{"formula": "bare Ge(100), with buckled dimers (p(2×2))", "case": "surface Ge atom (bonded to 3 Ge, and to O of the adsorbate; 0.5 Å below the adsorbate-free surface's top heavy atom) beside the adsorbed product of the step MoO2Cl* → MoO2* + Cl* (earlier: MoO2Cl2 dissociates at its bond to Cl), coverage 0.78 per nm²", "xc": "HSE06 ΔSCF on r2SCAN+rVV10 geometries", "remark": "its lab check passed, but had no case like this; a 3p hole stands in for the 3d one; the product may have lower forms", "Ge 3d5/2 binding energy (referenced to the vacuum level of the adsorbate-free surface, calibrated to one measured line) [eV]": 34.22, "binding energy offset of the germanium 3d5/2 photoemission peak from the substrate's own peak [eV]": 0.40}